Calculated properties

formula	space group	case	theory	remark	result
HfTa4C5	C2/m	-	DFT (PBEsol)	-	electronic DOS in a window of about ±0.2 eV centered on the Fermi energy 0.271 states/eV per atom
VPbO3	Pm-3m	lattice parameters set to PbSbO3 values	DFT (PBE)	-	electronic DOS in a window of about ±0.2 eV centered on the Fermi energy 0.475 states/eV per atom; degree of spin polarisation around E_F 99.87 %; highest spin moment of any atom 0.962 μ_B
W4N3	I4/mmm	-	DFT-LDA	-	electronic DOS in a window of about ±0.2 eV centered on the Fermi energy 0.683 states/eV per atom
AgPt	R-3m	lattice parameters set to NiAg values	DFT (PBE)	-	electronic DOS in a window of about ±0.2 eV centered on the Fermi energy 0.365 states/eV per atom; mean Fermi velocity ⟨v_F⟩ 8.541 10⁵ m/s
CoYC2	Amm2	-	r2SCAN meta-GGA	-	electronic DOS in a window of about ±0.2 eV centered on the Fermi energy 0.357 states/eV per atom; mean Fermi velocity ⟨v_F⟩ 2.342 10⁵ m/s
Co2Cu2Al	Imm2	-1.5% uniaxial strain along [100]	DFT (PBEsol)	-	electronic DOS in a window of about ±0.2 eV centered on the Fermi energy 0.655 states/eV per atom; degree of spin polarisation around E_F -39.80 %; highest spin moment of any atom 1.578 μ_B; strain-induced change in total energy 1.386 meV/atom
Al3Ag2Co2	Cm	+2% [001] uniaxial strain	DFT (PBE)	-	electronic DOS in a window of about ±0.2 eV centered on the Fermi energy 0.492 states/eV per atom; strain-induced change in total energy 1.852 meV/atom; uniaxial tensile stress (negative in compression) 2.020 GPa
Cu2FeSnS4	I-42m	+1.5% uniaxial strain along [110]	RPBE	-	electronic DOS in a window of about ±0.2 eV centered on the Fermi energy 0.287 states/eV per atom; degree of spin polarisation around E_F -61.12 %; highest spin moment of any atom 3.169 μ_B
Ta2HfC2Si	P-3m1	-	WC	-	electronic DOS in a window of about ±0.2 eV centered on the Fermi energy 0.601 states/eV per atom
Ga4NiPdLa2	Amm2	+1% strain along the [010] axis, no transverse cell relaxation	DFT (PBEsol)	-	electronic DOS in a window of about ±0.2 eV centered on the Fermi energy 0.673 states/eV per atom; strain-induced change in total energy 0.864 meV/atom; uniaxial tensile stress (negative in compression) 1.561 GPa
LaNiGa2	Cmmm	at 9 GPa	r2SCAN meta-GGA	-	electronic DOS in a window of about ±0.2 eV centered on the Fermi energy 0.634 states/eV per atom
ordered Sn0.25Ge0.75	P-4m2	-	LAK	doubtful	electronic DOS in a window of about ±0.2 eV centered on the Fermi energy 0.022 states/eV per atom
B1 ZrN	-	-	optB88-vdW	-	electronic DOS in a window of about ±0.2 eV centered on the Fermi energy 0.344 states/eV per atom; mean Fermi velocity ⟨v_F⟩ 9.933 10⁵ m/s
NiCu3	Pm-3m	-	r2SCAN meta-GGA	-	electronic DOS in a window of about ±0.2 eV centered on the Fermi energy 0.491 states/eV per atom; mean Fermi velocity ⟨v_F⟩ 5.154 10⁵ m/s
MoTaTe4	-	nanosheet	rev-vdW-DF2	-	electronic DOS in a window of about ±0.2 eV centered on the Fermi energy 0.717 states/eV per atom
MoO2	P42/mnm	lattice parameters set to VO2 values	DFT (PBE)	-	electronic DOS in a window of about ±0.2 eV centered on the Fermi energy 0.551 states/eV per atom